KMnF2Cl2 (P4/mmm) by r²SCAN → softest optical mode frequency at q = 0 (negative if unstable) 90.68 cm⁻¹
Y₂CS (R3m, #160), (11-20) biaxial strain, ε = -1.5% by PBEsol on HSE06 bands+SOC (remark: doubtful) → Tr(μh)/3 at T = 300 K 79.28 cm2/V·s, in-plane averaged hole mobility μh (strained plane, T = 300 K) 97.86 cm2/V·s, μp normal to the strained plane at 300 K 42.12 cm2/V·s
ordered Sc₀.₅Al₀.₅N (R-3m, #166), under 5 GPa by PET-OMAD-S (machine-learned potential) → V/N 10 Å^3/atom
Ba2CuO2F (R-3m), -1% biaxial strain in the (0001) plane by r²SCAN+D3(BJ)-ATM → theoretical band gap 2.6 eV